HSE06 hybrid DFT gives an N atom (bonded to 3 Si at 1.61 to 1.72 Å; 3.4 Å from the defect's centre; 5.6 Å into the amorphous Si3N4 from the interface at the N face (000-1) of Al0.25Ga0.75N) at an N vacancy (charge -1; 3.4 Å into the amorphous Si3N4 from the interface at the metal face (0001) of Al0.25Ga0.75N) in a stack of Si3N4/Al0.25Ga0.75N stack with interfaces on the polar Al0.25Ga0.75N faces (remark: one small model of the interface) an IAO-derived net atomic charge q(N) in the ground state of -1.16 e.
HSE06 hybrid DFT gives an N atom (bonded to 2 Si at 1.73 to 1.75 Å and 1 Ga at 1.94 Å; 3.1 Å from the defect's centre; 1.2 Å into the amorphous Si3N4 from the interface at the Ga face (0001) of GaN) at an N vacancy (charge -1; 1.4 Å into the GaN from the interface at the Ga face (0001) of GaN) in a stack of Si3N4/GaN stack with interfaces on the polar GaN faces (remark: one small model of the interface) an IAO-derived net atomic charge q(N) in the ground state of -1.06 e.